orthorhombic CuCo (Pmmn, #59), on the lattice of PtCu / TPSS (remark: doubtful) / average Fermi velocity: 2.802 10⁵ m/s
orthorhombic AlCuNb2 (Pmmm, #47) / DFT (r2SCAN) (remark: doubtful) / average Fermi velocity: 3.725 10⁵ m/s
orthorhombic selenium (Pbam, #55) / PBE+D3(BJ) (remark: doubtful) / average Fermi velocity: 11.68 10⁵ m/s
L10 CuNi / DFT (r2SCAN) / average Fermi velocity: 3.379 10⁵ m/s
tetragonal indium bismuthide (P4/nmm, #129), +1.5% biaxial strain in the (001) plane / DFT-LDA (remark: doubtful: the k-mesh, or the interpolation on it, may be too coarse) / average Fermi velocity: 6.229 10⁵ m/s
trigonal Mo2Nb (P-3m1, #164) / WC (remark: doubtful) / average Fermi velocity: 7.383 10⁵ m/s
monoclinic CuAgO2 (C2/m, #12) / DFT (PBE) / average Fermi velocity: 1.939 10⁵ m/s
hexagonal ruthenium aluminide (P-6m2, #187), on the lattice of RuIr / DFT (PBE) (remark: doubtful) / average Fermi velocity: 4.957 10⁵ m/s
Ag (Fm-3m) / DFT (PBE) / average Fermi velocity: 14.57 10⁵ m/s
delafossite PdCoO2 (R-3m) / DFT (PBE) / average Fermi velocity: 4.615 10⁵ m/s
cubic tungsten phosphide (Fm-3m, #225), at 2.5 GPa / DFT (r2SCAN) (remark: doubtful) / average Fermi velocity: 5.048 10⁵ m/s
hexagonal niobium monocarbide (P63/mmc, #194), on the lattice of NbN / DFT (PBE) (remark: doubtful) / average Fermi velocity: 4.280 10⁵ m/s
cubic RuMoV2 (Fm-3m, #225), at 4.5 GPa / DFT (PBEsol) (remark: doubtful) / average Fermi velocity: 3.195 10⁵ m/s
NbN (Fm-3m) / DFT (PBEsol) / average Fermi velocity: 9.000 10⁵ m/s
tetragonal ordered InSb0.5As0.5 (P4mm, #99) / DFT-LDA / average Fermi velocity: 5.739 10⁵ m/s
trigonal SnAuIn2 (P3m1, #156) / SCAN (remark: doubtful) / average Fermi velocity: 9.078 10⁵ m/s
cubic Cd3Pd (Pm-3m, #221) / DFT (PBE) / average Fermi velocity: 11.40 10⁵ m/s / G_Hill: 23.29 GPa / Young's modulus (Voigt–Reuss–Hill average): 63.76 GPa / elastic constant C11: 96.38 GPa / elastic constant C12: 73.54 GPa / elastic constant C44: 37.38 GPa
trigonal ordered Ta0.5Nb0.5As0.5P0.5 (P3m1, #156), +3.6% shear strain between [11-20] and [0001] / RPBE (remark: doubtful) / average Fermi velocity: 2.888 10⁵ m/s
rhombohedral InTlNP (R3m, #160), at 6 GPa / DFT (PBEsol) (remark: doubtful) / average Fermi velocity: 4.084 10⁵ m/s